Crystal; System; Theory; Remark; ⁷³Ge hyperfine principal value A1 (ordered by increasing magnitude) [MHz]; ⁷³Ge principal hyperfine coupling constant of intermediate magnitude [MHz]; Principal component of A(⁷³Ge) with the largest absolute value [MHz]
zinc blende Si0.5Ge0.5; iron dopant on a silicon site, an ordered alloy, charge -2, spin 2, about Td symmetry, nucleus: Ge with 4 Si at 2.40 Å, 8.21 Å from the atom with the most spin, mean of 24 alike; HSE06 hybrid DFT; the isotropic part lacks core polarization; 0.95; 0.98; 0.99
germanium; substitutional cobalt impurity, at the measured lattice, charge 0, spin 1/2, about C3v symmetry, nucleus: Ge with 1 Co at 2.38 Å and 3 Ge at 2.44 to 2.47 Å, 2.38 Å from the atom with the most spin, mean of 3 alike; HSE06 hybrid DFT; "may be spin-contaminated; the isotropic part lacks core polarization"; -0.36; -0.94; 23.6